{"formula": "an isolated pair of neutral Y and Pd atoms", "case": "lowest electronic state found, head-on collision, by centre-of-mass energy", "xc": "scalar-relativistic MP2", "remark": "not checked against measurements", "r_min(E = 1 eV) [Å]": 1.750, "r_min(E = 3 eV) [Å]": 1.687, "r_min(E = 10 eV) [Å]": 1.552, "r_min(E = 30 eV) [Å]": 1.370, "r_min(E = 100 eV) [Å]": 1.131, "r_min(E = 300 eV) [Å]": 0.910}
{"formula": "Co(CO)2(NO)* → Co(CO)(NO)* + CO* on Co(0001)", "xc": "rev-vdW-DF2", "remark": "this method puts whole depositions too far uphill; a ligand is bound by another atom than usual", "ΔE_rxn (species adsorbed separately) [eV]": -0.32}
{"formula": "P42/nmc HfO2 containing 6.25 cation% La, 3.12 cation% Si and compensating vacancies on 1.56% of O sites", "case": "stress-free, one quasi-random Hf29La2SiO63 cell", "xc": "r²SCAN+rVV10", "remark": "not checked against measurements; the tetragonal cell is distorted, and is tetragonal only on average; the cell is held, and may deform if free", "ε_∞ (mean)": 4.66}
{"formula": "HfMoGe", "sg": "Pnma", "case": "r2SCAN structure, axes b < a < c", "xc": "r²SCAN + Boltzmann transport with a constant mean free path", "remark": "this method missed its lab check; the bands' parts of the mean Hall coefficient nearly cancel, so unequal scattering could change even its sign", "apparent carrier conc. n_Hall at 295 K (from magnitude of avg. R_H) [×10²² cm⁻³]": 3.90, "Hall mobility μ_H at 295 K per nanometer of mean free path [cm2/V·s]": 0.692}
{"formula": "InGaZnO4 (amorphous, low density, 5.53 g/cm³)", "case": "Ga atom (bonded to 4 O; 3.64 Å from the defect) at interstitial H (charge -1; as H on metal; nearest metals Zn at 1.7 Å, In at 1.9 Å, Ga at 3.1 Å, Ga at 3.4 Å and Zn at 3.4 Å)", "xc": "LAK on r²SCAN geometries", "remark": "such values missed their lab check; a learned potential made the glass; usually not the lowest form at this charge", "⁷¹Ga quadrupole coupling constant (C_Q) [MHz]": 15.3}
{"formula": "gaseous Hf(NCO)", "case": "name: (isocyanato)hafnium", "xc": "ωB97X-D3(BJ)", "hafnium–nitrogen distance [Å]": 2.011}
{"formula": "amorphous In-Ga-Zn-O (In:Ga:Zn = 2:3:1)", "case": "O atom (bonded to 2 In, 1 Ga and 1 Zn; 3.24 Å from the defect) at an O vacancy holding two H (charge +2; as one H on metal and a hydroxyl; the missing O was bonded to 1 In and 2 Ga; nearest metals Ga at 2.0 Å, In at 2.0 Å, Ga at 2.5 Å, Zn at 3.5 Å and Ga at 3.5 Å)", "xc": "LAK on r²SCAN geometries", "remark": "such values missed their lab check; a learned potential made the glass; the sign means little, as η is near 1", "¹⁷O quadrupole coupling constant (C_Q) [MHz]": 3.81}
{"formula": "third transition state in the aqueous cleavage of the Si-Si bond of SiH(OH)-SiH2 in the ring SiH(OH)(SiH2)3 (a cluster model of amorphous silicon) by HF", "case": "3 further explicit waters, etchant at 1 mol/L, associative path; at this point: H transfer", "xc": "ωB97M-V/SMD//B3LYP-D4", "charge of the central Si in Knizia's intrinsic atomic orbital scheme [e]": 1.26, "leaving Si atom charge (IAO) [e]": -0.18}
{"formula": "polar orthorhombic (Pca21) ZrO2 with Ca on 3.12% of the cation sites and compensating vacancies on 1.56% of the O sites", "case": "(001) film at 0% biaxial strain, one quasi-random Zr31CaO63 cell, uniform polarization reversal through the tetragonal structure", "xc": "r2SCAN", "remark": "not checked against measurements", "switching barrier E_b [meV per formula unit]": 32.0, "total energy change on polarization reversal with the dopant configuration frozen [meV per formula unit]": 13.4, "switched charge density along c divided by two (P_s) [μC cm⁻²]": 46.8}
{"formula": "Pca2₁ ZrO2 with 3.12% Cd on cation sites, compensated by vacancies on 1.56% of O sites", "case": "stress-free, one quasi-random Zr31CdO63 cell, uniform polarization reversal with oxygen crossing the cation planes, through Pbcm", "xc": "HSE06 on r²SCAN+rVV10 geometries", "calculated E_g (at the transition state) [eV]": 4.27}
{"formula": "gas-phase reaction e + BF2(OH2) → BF(OH2) + F⁺ + 2e", "xc": "PBE0-D3(BJ)//ωB97X-D3(BJ)", "remark": "not checked against measurements; a ligand is only loosely held, with no true bond", "thermodynamic threshold (T = 0 K) [eV]": 22.67}
{"formula": "gallium dangling bond back-bonded to three nitrogen atoms near the interface of HfO2 with the (0001) surface of GaN", "case": "0.7 Å into the GaN from interface 1, the Ga face, (0001), of GaN against HfO2", "xc": "HISS", "remark": "one site in one model; the same calculation in HSE06 failed its lab check on Si and SiC", "defect transition level (+1/0) above E_V of GaN [eV]": 3.35, "defect transition level (0/-1) above E_V of GaN [eV]": 3.85}
{"formula": "gaseous Ta(tBu)Cl4", "xc": "PBE0-D3(BJ)", "dipole moment [D]": 2.76, "E_HOMO [eV]": -8.20, "calculated E_gap (HOMO-LUMO) [eV]": 5.07, "zero point energy [kJ mol⁻¹]": 331.3, "S°_298 [J/(mol K)]": 501, "harmonic wavenumber of the strongest infrared band [cm-1]": 396}
{"formula": "threefold-coordinated As with a dangling bond, bonded to one As, one Ga and one In, near the interface of Al2O3 on the As-terminated In0.5Ga0.5As(001) surface", "case": "1.3 Å into the In0.5Ga0.5As from interface 1, the upper As-terminated (001) face of In0.5Ga0.5As against Al2O3, total charge 0, reaction: As-H + H′2 → As-H′ + HH′", "xc": "HISS", "remark": "one path at one site in one model; not checked against measurements", "initial-state energy relative to the isolated neutral passivated site and gas-phase H2 [eV]": 0.12, "relative energy of the transition structure (zero: neutral passivated defect alone + gaseous H2) [eV]": 2.65, "final-state energy minus the summed energies of the separate neutral passivated site and gas-phase H2 molecule [eV]": 0.68}
{"formula": "gaseous NiF3", "case": "name: nickel trifluoride", "xc": "PBE0-D3(BJ)//ωB97X-D3(BJ)", "remark": "not checked against measurements; the double hybrid and the other functionals disagree; not a one-electron transition, so may not be a spectrum's first strong band", "vertical ionisation energy (VIE) [eV]": 13.34}
{"formula": "interstitial O in a stack of a-SiO2 between Ru(0001) electrodes, O-enriched by 1.1 per nm²", "case": "3.5 Å inside the electrode from interface 1, 10.5×10¹³ per cm²", "xc": "r2SCAN", "remark": "one site in one model", "O–Ru bond length, the shortest bond of the O atom [Å]": 1.91, "Bader charge on O [e]": -0.98}
{"formula": "bare monoclinic HfO2(-111)", "case": "Cl atom (bonded to Zr, and to 2 Hf of the surface) of intact adsorbed ZrCl4, coverage 0.76 per nm²", "xc": "r²SCAN ΔSCF on r²SCAN+rVV10 geometries", "remark": "not checked against measurements; partly dissociated, with a bond stretched by over 18%", "Cl 2p3/2 binding energy minus that of Cl bonded to Zr in gaseous ZrCl4 [eV]": -2.24, "ΔBE_initial(Cl 2p3/2) vs. Cl bonded to Zr in ZrCl4(g) [eV]": -0.90, "Cl 2p3/2 BE shift due to final-state effects, referenced to Cl bound to Zr in ZrCl4 vapor [eV]": -1.34}
{"formula": "Cu2O(100) model of the Cu native oxide, with 5.6 bridging OH sites per nm²", "case": "reaction [C2H5O]* + Ru(tmm)(CO)3 → [C2H5O]Ru(tmm)(CO)2* + CO (Ru(tmm)(CO)3 = tricarbonyl(trimethylenemethane)ruthenium) at a full inhibitor layer of ethanol (bound by EtOH + OH* → C2H5O* + H2O; 5.6 per nm²), 1.43 nm² cell, gas at 10 Pa", "xc": "transition-state theory on HSE06-D3(BJ)//r²SCAN+rVV10", "remark": "not checked against measurements; from a constrained structure, not a true saddle; the final products' energy is unknown; with estimated vibrations", "log₁₀ of the net reaction rate per surface site (s⁻¹) at 150 °C, side reactions ignored": -49.4, "log₁₀ of the net reaction rate per surface site (s⁻¹) at 250 °C, side reactions ignored": -40.1, "log₁₀ of the net reaction rate per surface site (s⁻¹) at 350 °C, side reactions ignored": -33.8}
{"formula": "amorphous Si3N4 with 4.3 NH2 and 4.3 NH per nm²", "case": "reaction Mo(CO)6 → MoC6O6(NH2)* (in which the surface's Si-N bond parts, with what it took from the surface in brackets) at a full inhibitor layer of butylamine (bound by BuNH2 → C4H11N*; 1.7 per nm²), less one molecule per cell,, 1.16 nm² cell", "xc": "r²SCAN+rVV10", "remark": "one patch of a glass that a learned potential made; the slab has a lower form", "TS bond length of the reacting O–Si pair [Å]": 2.15, "TS bond length of the reacting C–N pair [Å]": 1.47, "TS bond length of the reacting Si–N pair [Å]": 2.02}
{"formula": "an extra Mg atom in fluorosilicate glass (SiOF) with 7% F", "case": "mean over cells' lowest sites", "xc": "r²SCAN+rVV10 on r²SCAN geometries", "remark": "not checked against measurements; the glass is a bond-switching model", "trap level E_t − E_v (0/+2) [eV]": 3.69}
{"formula": "Y4Co3Ga16", "sg": "P4/mmm", "case": "r2SCAN structure", "xc": "PBEsol", "(ρ₀λ)_a, constant mean free path [×10⁻¹⁶ Ω m²]": 29.6, "resistivity–mean free path product for transport along c, constant-λ approximation [×10⁻¹⁶ Ω m²]": 88.7, "ρ_0λ from the directionally averaged conductivity in the constant-mean-free-path approximation [×10⁻¹⁶ Ω m²]": 38.1}
{"formula": "gas-phase EI fragmentation SnH3(NCO) + e⁻ → [SnH2(NCO)]⁺ + H + 2e⁻", "xc": "r²SCAN-D4//ωB97X-D3(BJ)", "remark": "not checked against measurements", "thermodynamic threshold (T = 0 K) [eV]": 10.88}
{"formula": "gas-phase dissociative electron attachment e⁻ + Mg(vinyl)Cl → MgCl + C2H3⁻", "xc": "ωB97M-V//ωB97X-D3(BJ)", "remark": "not checked against measurements", "thermodynamic threshold (T = 0 K) [eV]": 2.42}
{"formula": "Br-covered Ge(001)-2×1", "case": "reaction H2(g) + Br* → H* + HBr(g) (exchange with a surface group; the two bonds swap partners) at a surface Ge atom, 2.56 nm² cell", "xc": "transition-state theory on ωB97M-V//r²SCAN+rVV10", "remark": "not checked against measurements", "log10 of the number of barrier crossings per second per free site from the gas at 1 Torr, 300 °C": -12.5, "log10 of the number of barrier crossings per second per free site from the gas at 1 Torr, 400 °C": -10.0, "log10 of the number of barrier crossings per second per free site from the gas at 1 Torr, 500 °C": -8.2}
{"formula": "zinc-blende SiC", "case": "sulfur incorporated on the carbon sublattice, in its lowest form at each charge", "xc": "HSE06", "remark": "not checked against measurements", "formation enthalpy change ΔH_f of the defect (q = +2, E_F = E_VBM) at -1.5% hydrostatic volumetric strain [meV]": 208, "formation enthalpy change ΔH_f of the defect (q = +2, E_F = E_VBM) at +1.5% hydrostatic volumetric strain [meV]": -202, "strain-induced shift in formation energy under -2% in-plane biaxial strain on (001), q = +2, E_F = E_VBM [meV]": 537, "strain-induced shift in formation energy under +2% in-plane biaxial strain on (001), q = +2, E_F = E_VBM [meV]": -61, "strain-induced shift in formation energy for charge state q = +2 with E_F at the valence band maximum, uniaxial stress along [110], ε = -1% [meV]": 235, "strain-induced shift in formation energy for charge state q = +2 with E_F at the valence band maximum, uniaxial stress along [110], ε = +1% [meV]": -16}
{"formula": "one N atom replacing one O atom in amorphous In-Ga-Zn oxide (In:Ga:Zn atomic ratio 2:1:1)", "case": "at an O site originally bonded to Zn at 1.91 Å, Zn at 1.95 Å, In at 2.18 Å, In at 2.28 Å, Fermi level at the conduction band minimum, against ½N2 and ½O2", "xc": "HSE06", "remark": "a learned potential made the glass; not checked against measurements, and a related check on crystals missed; a single hole may be bound too weakly; one site in one model", "energy required to form the defect in charge state 0 [eV]": 4.77}
{"formula": "unimolecular gas-phase decomposition of RuH2(PF3)2 to RuH2(PF3) + PF3", "xc": "PBE0-D3(BJ)//ωB97X-D3(BJ)", "remark": "not checked against measurements", "BDE at 0 K [eV]": 1.76}
{"formula": "WOI4(a) → WOI3(a) + I(a) on the W(110) facet", "xc": "optB88-vdW//rev-vdW-DF2", "remark": "the same calculation in rev-vdW-DF2 missed its lab check; a reactant or product has no intact minimum", "saddle-point energy with respect to the gaseous reactant [eV]": -6.82}
{"formula": "(111)-oriented silicon with hydrogen surface termination outside the reaction site", "case": "band of the Si-P stretch of PH2 bonded to Si (mixed with the motion of the slab's own bonds; one mode per cell) at the reacting site after the step PH3(g) → PH2* + H* (at two neighbouring top atoms (bare Si and bare Si)), 1.2 nm² cell", "xc": "r²SCAN+rVV10", "remark": "the product may have lower forms", "vibrational frequency in the harmonic approximation [cm-1]": 460, "harmonic vibrational frequency upon H-to-D isotopic substitution [cm-1]": 447}
{"formula": "surface-bound CH2OH on PtSi (011) in the b < a < c axis setting, Si-terminated", "xc": "rev-vdW-DF2", "sum of net atomic Bader charges over the adsorbate [e]": -0.56, "Δφ on adsorption at 1.58 nm² per adsorbate [eV]": 0.01, "ω_max of the adsorbate (harmonic) [cm-1]": 3563}
{"formula": "single adatom of C on a one-layer-thick WSe2 sheet", "xc": "r²SCAN+rVV10", "remark": "not checked against measurements; the adatom is metastable, as it's lower once it enters or rearranges the surface", "adatom adsorption energy, E_ads = E(slab+atom) − E(slab) − E(atom) [eV]": -3.949}
{"formula": "gas-phase EI fragmentation FeH(CO)4 + e⁻ → [Fe(CO)4]⁺ + H + 2e⁻", "xc": "ωB97M-V//ωB97X-D3(BJ)", "remark": "not checked against measurements; a ground state's spin is unsure", "thermodynamic threshold (T = 0 K) [eV]": 9.53}